Computed values

Formula	Symmetry	System	Functional	Remark	Result
vanadium mononitride	P-6m2, no. 187	Pd_i migration	optB86b-vdW on r2SCAN geometries	not checked against measurements	migration barrier in all three dimensions 1.08 eV; formation energy of the highest transition state for Pd migration, referenced to bulk Pd 14.01 eV; energy cost of the true interstitial over the most stable form, where it replaces a host atom on its site 0.31 eV; diffusion barrier between interstitial sites, excluding paths that rest on a host atom's site 1.72 eV
gallium zinc oxide (amorphous, 1 Ga per 2 Zn)	-	Zn atom (bonded to 5 O; 3.14 Å from the defect) at interstitial H (charge -1; as H on metal; nearest metals Zn at 1.6 Å, Zn at 1.7 Å, Zn at 2.3 Å, Zn at 2.5 Å and Ga at 2.9 Å)	HSE06 on r2SCAN geometries	such values missed their lab check; a learned potential made the glass; usually not the lowest form at this charge	⁶⁷Zn quadrupolar coupling constant C_Q 15.0 MHz
dissociation of adsorbed SiH3CH3 into SiH2CH3* and H* on Si-terminated NbSi2(10-12) bearing 7.8 CH3 per nm²	-	1.53 nm² cell	r2SCAN+rVV10//rev-vdW-DF2	not checked against measurements; the surface itself rearranges; the layer rearranges into a higher form than its reference, and a lower one may exist; an adsorbed state may be short-lived; may include a further rebuilding of the surface	Δ_rE for separately adsorbed species -0.22 eV
clean (110) surface of Cu	-	reaction H2 → H* + H* (dissociative adsorption), 1.08 nm² cell	transition-state theory on RPBE//r2SCAN+rVV10	r2SCAN+rVV10 missed its lab check on barriers	log10 of the reaction rate per free site in s⁻¹ from the gas at 1 Torr and 100 °C -5.3; log10 of the reaction rate per free site in s⁻¹ from the gas at 1 Torr and 200 °C -3.3; log10 of the reaction rate per free site in s⁻¹ from the gas at 1 Torr and 300 °C -2.0; log10 of the reaction rate per free site in s⁻¹ from the gas at 1 Torr and 400 °C -1.0
amorphous SiO2 with a surface OH density of 4.1 nm⁻²	-	band of the antisymmetric Mo-Cl stretch of Cl bonded to Mo (one mode per cell) at the reacting site before the step O-H* + (O)2MoCl3* → (O)3MoCl2* + HCl (earlier: MoCl5 binds at O-H and loses Cl as HCl, then the grafted group loses Cl as HCl to another O-H), 1.5 nm² cell	r2SCAN+rVV10	one small patch, and a learned potential made the glass; noisy force constants	longitudinal Cartesian force constant between the bonded atoms 8.9 eV/Å²
wurtzite AlN	P63mc	Hf on Al's site next to Hf on Al's site, in its lowest form at each charge	r2SCAN meta-GGA	the spin is unsure; not checked against measurements	(0/+) thermodynamic transition level above the valence band edge 3.83 eV; pressure dependence of the (+1/0) level above E_V, d(E_T − E_V)/dP 3 meV/GPa; pressure coefficient of E_C − ε(+1/0) 39 meV/GPa
gaseous [CuBr]2	-	name: copper monobromide dimer	G0W0@ωB97X-D3(BJ)//ωB97X-D3(BJ)	not checked against measurements	vertical ionization energy from occupied level 7 (counted from the HOMO, degenerate levels as one) 10.4 eV; vertical ionization energy from occupied level 8 (counted from the HOMO, degenerate levels as one) 11.0 eV; vertical ionization energy from occupied level 9 (counted from the HOMO, degenerate levels as one) 11.1 eV; vertical ionization energy from occupied level 10 (counted from the HOMO, degenerate levels as one) 11.5 eV; vertical ionization energy from occupied level 11 (counted from the HOMO, degenerate levels as one) 12.2 eV; vertical ionization energy from occupied level 12 (counted from the HOMO, degenerate levels as one) 12.5 eV
bare Al(111)	-	ordered monolayer of the phosphonic acid C11H26NO3P (R-PO(OH)2 → RPO3H* + ½ H2, R = 11-aminoundecyl), 4.84 molecules per nm², 1 per cell	rev-vdW-DF2	this kind of calculation missed its lab check	monolayer thickness (top atom of the uncoated surface to top atom of the molecules, excluding H) 15.6 Å
bare TiN(111), ending in Ti	-	surface Ti atom (bonded to 3 N, and to 3 O of the adsorbate; 0.1 Å above the adsorbate-free surface's top heavy atom) beside reacted RuO4 (split into Ru (on Ti) and 4 × O (on Ti)), coverage 1.08 per nm²	r2SCAN ΔSCF on r2SCAN+rVV10 geometries	its lab check passed, but had no case like this; other products may be lower	XPS chemical shift of Ti 2p3/2 from the substrate component 0.62 eV; initial-state contribution to the Ti 2p3/2 core-level shift relative to the substrate peak 0.82 eV; final-state contribution to the Ti 2p3/2 core-level shift relative to the substrate peak -0.20 eV
monoclinic zirconium dioxide	-	oxygen–germanium defect pair (O_i–Ge_Zr), charge +1, spin 1/2, about C1 symmetry, nucleus: Zr with 8 O at 2.07 to 2.83 Å, 2.21 Å from the atom with the most spin	DD-PBE0 on HSE06 geometries	-	⁹¹Zr quadrupole coupling constant C_Q 28.5 MHz; Voronoi spin population of the atom -0.001 electrons
aqueous complexation reaction [Ni(C6H5N3)(H2O)5]2+ + C6H5N3 = [Ni(C6H5N3)2(H2O)4]2+ + H2O	-	ligand, in any protonation state: benzotriazole	LC-ωPBE-D3(BJ)/SMD//B3LYP-D4 with no outer waters	the same calculation in ωB97M-V/SMD missed its lab check; the method's mean absolute error on like measurements is 10.4 log units	binding constant expressed as log10 K at 25 °C 3.1
alpha-Al2O3	R-3c	Sn on Al's site, net spin 0 μB at charge +1 and 1 μB at charge 0	HSE06 hybrid DFT	one charge is never the lowest (negative U); such barriers missed their lab check, and real ones can be far lower	activation barrier for capture of an electron at charge +1, Marcus model 0.02 eV; Marcus barrier for valence-band hole capture by the 0 charge state 2.43 eV
amorphous InGaZnO4 (cooled at 270 K/ps)	-	O atom (neighbours Ga at 1.92 Å (which has 5 O), Zn at 1.94 Å (4 O), Zn at 2.08 Å (5 O), In at 2.36 Å (6 O)), defect-free, quenched sample 7, 1 eV broadening, energy scale calibrated to ZnO's measured peak	r2SCAN with a full core hole	such values missed their lab check; a learned potential made the glass	photon energy at which the O K-edge absorption cross section first reaches 0.25 Mb 532.15 eV; intensity-weighted mean energy of the O K-edge absorption (528–548 eV) 538.71 eV; energy position of peak 1 of 3 in the O K-edge X-ray absorption near-edge structure 534.0 eV; energy of the 2nd of 3 maxima in the oxygen K-edge X-ray absorption spectrum 539.4 eV; energy of the 3rd of 3 absorption maxima at the oxygen K edge 541.9 eV
4H-SiC	P63mc	Be on Si's site next to Ga on Si's site, 4H polytype, charge 0, spin 1/2, on the hexagonal site of Si and the hexagonal site of Si, about C1 symmetry, nucleus: Ga with 4 C at 1.97 to 2.09 Å, part of the defect, 3.57 Å from the atom with the most spin	HSE06 hybrid DFT	not fully relaxed; probably depends on the cell's size; the isotropic part lacks core polarization	⁶⁹Ga A-tensor eigenvalue of least magnitude -25.6 MHz; ⁶⁹Ga principal hyperfine coupling constant (second largest in magnitude) -39.8 MHz; ⁶⁹Ga principal hyperfine coupling constant (largest in magnitude) -43.8 MHz
clean (0001) surface of ruthenium	-	band of the Ti-Cl stretch of Cl bonded to Ti (one mode per cell) at the reacting site before the step TiCl3* → TiCl2* + Cl* (earlier: TiCl4 dissociates at its bond to Cl), 1.0 nm² cell	rev-vdW-DF2	-	avg. bond length (stretching bonds) 2.213 Å
[Ru(NH3)3(H2O)4]⁴⁺ ion in water	-	capped trigonal prismatic, singlet	ωB97M-V/SMD//B3LYP-D4 with no outer waters	-	energy of the highest occupied molecular orbital -12.043 eV; LUMO energy (may be a diffuse state) -1.982 eV; implicit solvation energy -3305.2 kJ mol⁻¹; electric dipole moment with respect to the center of mass 1.14 D
In-Ga-Zn oxide (amorphous, 10:1:1 metal atomic ratio)	-	O atom (bonded to 4 In; 3.55 Å from the defect) at an O vacancy (charge 0; the missing O was bonded to 3 In; nearest metals In at 2.1 Å, In at 2.2 Å, In at 2.8 Å, In at 3.6 Å and In at 3.6 Å)	LAK on r2SCAN geometries	such values missed their lab check; a learned potential made the glass; it may ionize in a larger cell; includes a lasting rearrangement of the glass; the sign means little, as η is near 1	¹⁷O quadrupole coupling C_Q (eQV_zz/h) 0.81 MHz
interstitial H near the interfaces of the Hf0.5Zr0.5O2/SiO2/Si(001) structure	-	2.1 Å into the amorphous SiO2 from interface 2, the first interface of SiO2 with Hf0.5Zr0.5O2, bonded to 1 O at charge +1, bonded to 1 Hf at charge -1	HISS	one site in one model; not converged with the cell's size; the same calculation in HSE06 missed its lab check	Fermi energy relative to the Si VBM at which charge states +1 and -1 are equally stable 0.42 eV
oxidation in aqueous solution of the Si-Si bond in SiHF-Si on an edge of a ten-silicon-atom cage capped with H, mimicking a (100) face, by H2O2 together with HF	-	3 further explicit waters, etchant at 1 mol/L, its parts already together, multistep oxidation	ωB97M-V/SMD//B3LYP-D4	this method missed its lab check	ΔG‡ at 25 °C (maximum rise in G from the reactants or any prior minimum) 69.7 kJ mol⁻¹; base-10 logarithm of the per-bond Eyring rate in s⁻¹ at 25 °C and a pre-associated etchant concentration of 1 mol L⁻¹ 0.6
stepped Au(100) surface with a single Cr adatom at a close-packed step	-	-	DFT (PBEsol)	the same calculation in r2SCAN+rVV10 missed its lab check on metal adatoms	adatom adsorption energy at the lower step edge, referenced to the isolated atom (negative if bound) -3.515 eV
amorphous In-Ga-Zn oxide (In:Ga:Zn = 1:1:2)	-	O atom (bonded to 2 Ga and 2 Zn at 1.87 to 2.29 Å), defect-free, quenched sample 8	LAK on r2SCAN geometries	such values missed their lab check; a learned potential made the glass	¹⁷O quadrupole coupling C_Q (eQV_zz/h) 3.66 MHz
reaction TaF5* + H* → TaF4* + HF* on Al-terminated Al3Ta(110) precovered with 17.2 H per nm²	-	1.4 nm² cell	harmonic transition-state theory on rev-vdW-DF2	this method missed its lab check on clean surfaces' barriers; the surface itself rearranges; the barrier may be too high, as the path starts above the reactants' lowest state; the layer rearranges into a higher form than its reference, and a lower one may exist; the search may have missed a lower arrangement of the layer; may include a further rebuilding of the surface; only an estimate, as no saddle converged; may be too fast, as any rise to the separated fragments isn't counted	log10 of the forward reaction rate per site in s⁻¹ at unit coverages and 200 °C -31.4; log10 of the forward reaction rate per site in s⁻¹ at unit coverages and 300 °C -23.9; log10 of the forward reaction rate per site in s⁻¹ at unit coverages and 400 °C -18.6
hydroxylated hexagonal La2O3(0001), with 10.0 OH per nm²	-	band of the O-H stretch of weakly hydrogen-bonded OH bonded to three La (the higher in wavenumber of 2 such; one mode per cell) at the reacting site before the step O-HfCl3* + H2O → O-HfCl2(OH)* + HCl (earlier: HfCl4 binds at O-H and loses Cl as HCl), 1.2 nm² cell	rev-vdW-DF2	not checked against measurements; one of several forms of this termination	per-cell infrared absorption intensity for light polarized normal to the surface 15 km/mol
bare Co(0001)	-	band of the bend of CH bonded to two C (the 3rd highest in wavenumber of 3 such; one mode per cell) at the reacting site after the step aniline → NHPh* + H* (aniline dissociates at a bond to H), 0.8 nm² cell	rev-vdW-DF2	such values missed their lab check in r2SCAN+rVV10; the product may have lower forms	harmonic vibrational wavenumber ν̃ 801 cm⁻¹
bare wurtzite ZnO(10-10)	-	ordered monolayer of the carboxylic acid C13H23F3O2 (R-COOH → RCOO* + H*, R = 12,12,12-trifluorododecyl, H* on a surface anion), 3.98 molecules per nm², 2 per cell	optB88-vdW on rev-vdW-DF2 geometries	not checked against measurements	per-molecule reaction energy ΔE_r (from the uncoated surface and gaseous reactant, ΔE_r < 0 favorable) -3.55 eV
In-Ga-Zn oxide (amorphous, 2:1:2 metal atomic ratio)	-	O atom (bonded to 1 Ga and 2 Zn; 2.95 Å from the defect) at two interstitial H from a split H2 (charge 0; as one H on metal and a hydroxyl; the metals nearest to either H are In at 1.9 Å, Zn at 2.4 Å, Zn at 2.4 Å, Zn at 2.5 Å and Zn at 2.5 Å)	r2SCAN meta-GGA	not checked against measurements; a learned potential made the glass; with the core hole its sign may differ	initial-state contribution to the O 1s binding energy shift from the average over O atoms in the defect-free film -0.27 eV; O 1s BE shift (initial state only, same atom, defective minus pristine) 0.04 eV
clean (110)-oriented GaAs surface	-	surface Ga atom (bonded to 3 As, and to Cl of the adsorbate; 0.3 Å below the adsorbate-free surface's top heavy atom) beside reacted Si2Cl6 (split into Cl5Si2 (on As) and Cl (on Ga)), coverage 0.74 per nm²	HSE06 ΔSCF on r2SCAN+rVV10 geometries	its lab check passed, but had no case like this; other products may be lower	XPS chemical shift of Ga 2p3/2 from the substrate component 0.17 eV
free-standing (001)-cut membrane of rutile-structured TiO2 (P42/mnm) comprising 10 cationic layers	-	2×2 cell, with 3 × (O added as a peroxide) on each face per 84 Å² cell	r2SCAN+rVV10	not checked against measurements; these methods wrongly put other TiO2 phases below rutile	energy above the bulk rutile polymorph (P42/mnm) plus free O2 at 0 K 481.3 meV per cation
amorphous In-Ga-Zn oxide (In:Ga:Zn = 1:2:1)	-	In atom (bonded to 6 O; to 5 O without the defect; 3.02 Å from the defect) at interstitial H (charge -1; as a hydroxyl; nearest metals Ga at 2.5 Å, In at 2.7 Å, In at 3.0 Å, Ga at 3.1 Å and Zn at 3.1 Å)	r2SCAN meta-GGA	such values missed their lab check, which had only other elements; a learned potential made the glass; it may ionize in a larger cell; metals trap two of the electrons, and in HSE06 such forms are almost never as stable as charge +1	¹¹⁵In nuclear quadrupole coupling constant (C_Q) -302 MHz; asymmetry parameter η of the electric field gradient tensor 0.88
β-gallium(III) oxide	-	nitrogen–hafnium defect pair (N_O–Hf_Ga), charge 0, on the O site with 4 Ga at 1.87 to 2.07 Å and the Ga site with 6 O at 1.94 to 2.07 Å, atom: Ga with 5 O at 1.93 to 2.26 Å and 1 N at 1.95 Å, 1.9 Å from the defect	r2SCAN meta-GGA	-	ground-state Bader charge of Ga 1.93 e; change in Ga Bader charge relative to the perfect crystal -0.07 e
gas-phase dissociative ionization e⁻ + SiMe3(NMe2) → SiMe3 + NMe2⁺ (rearranged) + 2 e⁻	-	-	B2GP-PLYP-D3(BJ)//ωB97X-D3(BJ)	not checked against measurements	thermochemical threshold at 0 K 9.77 eV
reaction Ir(CH2CHCHCH2)(Cp)* → Ir(cyclo[CCHCHCHCH])(CH2CHCHCH2)* + H* on Ir(211)	-	-	optB88-vdW//rev-vdW-DF2	the same calculation in rev-vdW-DF2 missed its lab check	energy barrier for the surface reaction from the adsorbed initial state 0.35 eV; saddle-point energy with respect to the gaseous reactant -3.95 eV